DFT results

formula, system, functional, remark, quadrupole coupling C_Q of ⁷¹Ga [MHz], field-gradient asymmetry η
amorphous InGaZnO4 of low density (5.53 g/cm³), "Ga atom (with a share of the trapped electrons; neighbours O at 1.89, 1.89 and 1.91 Å; nearest metal In at 2.73 Å; 1.66 Å from the defect) at an O vacancy (charge 0; the missing O was bonded to 2 In and 1 Ga; nearest metals In at 1.5 Å, Ga at 1.7 Å, In at 2.5 Å, Zn at 3.2 Å and In at 3.5 Å)", HSE06 on r2SCAN geometries, such values missed their lab check; a learned potential made the glass, 21.3, 0.48